Simulation summary

With PBE0-D3(BJ) on r2SCAN+rVV10 geometries, we obtain for the reaction Al-O + HBr → Al-Br + H-O of one molecule with one Al-O bond in amorphous Al2SiO5 (at one 1.91 Å bond picked as typical, with the attacked Al bonded to 6 O, and the leaving O to 3 Al at angles of 95° and 164° to the bond) (remark: the same calculation in r2SCAN+rVV10 missed its lab check on reaction energies; a learned potential made the glass; other bonds change too; the search is unsure in glasses with a metal; the molecule falls apart with no barrier) a reaction energy (from the free gas and the empty glass, negative if favourable) of 1.38 eV. With RPBE//rev-vdW-DF2, we obtain for bond cleavage in HCOOH* to yield CHOH* and O* on Ru(0001) with an acetylacetonate adlayer of 2.5 ligands nm⁻² (1.59 nm² cell, acac: acetylacetonate) (remark: not checked against measurements) a reaction energy (each species adsorbed separately) of -0.77 eV. Calculations on the reaction N-Zr(NH2)2(NMe2)* + NH3 → N-Zr(NH2)3* + HNMe2 (co-reactant's ligand exchange; following N-H* + Zr(NMe2)4 → N-Zr(NMe2)3* + HNMe2 and then N-Zr(NMe2)3* + NH3 → N-Zr(NH2)(NMe2)2* + HNMe2 and then N-Zr(NH2)(NMe2)2* + NH3 → N-Zr(NH2)2(NMe2)* + HNMe2; the grafted Zr is bonded to one N, one NH and one NH2 of the surface) on (0001) surface of β-Si3N4 covered with NH2 (6.0 nm⁻²) and NH (6.0 nm⁻²) (1.50 nm² cell) with RPBE//r2SCAN+rVV10 (remark: not checked against measurements) yield a reaction energy (from the separated reactants to the separated products) of 0.10 eV, a reaction energy (from the separated reactants to the separated products, at the best site found) of -0.05 eV, a reaction energy (from the separated reactants to the adsorbed products, before desorption) of 0.37 eV and a desorption energy of the gaseous product of -0.27 eV. With optB88-vdW//rev-vdW-DF2, we obtain for the reaction H2* → 2 H* on Al-terminated γ-TiAl(110) precovered with 7.3 I per nm² (1.37 nm² cell) (remark: not checked against measurements; the surface itself rearranges; the layer rearranges into a lower form than its reference; an adsorbed state may be short-lived; the search may have missed a lower arrangement of the layer; may include a further rebuilding of the surface) a reaction energy (each species adsorbed separately) of -1.74 eV. Calculations on the etch step (*Ge)(*GeF)2GeF + HCl(g) → (*Ge)(*GeF)GeClF + *GeHF (HCl breaking the Ge-Ge chain bond) on (110)-oriented germanium in which every top surface atom carries one F atom (1.36 nm² cell) with r2SCAN+rVV10 (remark: not checked against measurements; other bonds change too) yield a reaction energy (from the separated reactants to the product, at the best site found) of 0.22 eV. With r2SCAN+rVV10//rev-vdW-DF2, we obtain for the decomposition of surface-bound CHCHCHCHCCH to surface-bound CHCCHCHCCH and hydrogen adatom on W(110) (remark: not checked against measurements) a reaction energy (each species adsorbed separately) of -1.24 eV. Calculations on the reaction Hf(MeCp)2(NH)* → Hf(MeCp)(NH)* + (MeCp)* on Hf/N-terminated HfN(100) with rev-vdW-DF2 (remark: this method puts whole depositions too far uphill; an adsorbate's ring lies on the surface, and has nearly left its metal) yield a reaction energy (each species adsorbed separately) of -0.11 eV. With r2SCAN+rVV10, we obtain for the reaction O-H* + NbCl5 → O-NbCl4* + HCl (first ligand exchange) on hydroxylated monoclinic HfO2(-111), with 2.3 terminal OH and 2.3 bridging OH per nm² (1.31 nm² cell) (remark: not checked against measurements; other bonds change too) a reaction energy (from the separated reactants to the adsorbed products, before desorption) of -2.32 eV. Calculations on the elementary step Al(CH3CH(CH2)CH3)2(CH2CHCH2)* → Al(CH3CH(CH2)CH3)2* + CH2CHCH2* on the Al-terminated NiAl(100) surface with r2SCAN+rVV10//rev-vdW-DF2 (remark: this method puts whole depositions too far uphill) yield a reaction energy (each species adsorbed separately) of -0.48 eV. With r2SCAN+rVV10, we obtain for the reaction O-Zr(NMe2)3* + OH → O-Zr(NMe2)2(OH)* + NMe2 (ligand's substitution by a radical; following O-H* + Zr(NMe2)4 → O-Zr(NMe2)3* + HNMe2; the grafted Zr is bonded to one O and one OH of the surface) on hydroxylated (101) surface of α-cristobalite SiO2, 4.9 OH nm⁻², all single silanols (1.63 nm² cell) (remark: not checked against measurements; the starting surface has a lower form) a reaction energy (from the separated reactants to the separated products) of -1.77 eV. With optB88-vdW//rev-vdW-DF2, we obtain for the formation of 2 OH* from H2O2* on Rh(111) at a precoverage of 9.9 CO nm⁻² (1.01 nm² cell) (remark: not checked against measurements) a reaction energy (each species adsorbed separately) of -2.21 eV. With rev-vdW-DF2, we obtain for the decomposition of surface-bound CH3C(CH)O to surface-bound CH3CCH and oxygen adatom on Ir(100) (remark: not checked against measurements) a reaction energy (each species adsorbed separately) of -0.37 eV.